{"formula": "a-InGaZnO4 at a low density of 4.75 g/cm³", "case": "O atom (bonded to 1 In, 1 Ga and 1 Zn; 3.85 Å from the defect) at interstitial H (charge +1; as a hydroxyl; nearest metals In at 2.5 Å, In at 2.5 Å, Zn at 2.6 Å, In at 2.7 Å and In at 2.7 Å)", "xc": "r2SCAN meta-GGA", "remark": "such values missed their lab check; a learned potential made the glass", "quadrupole coupling C_Q of ¹⁷O [MHz]": 4.06, "field-gradient asymmetry η": 0.18}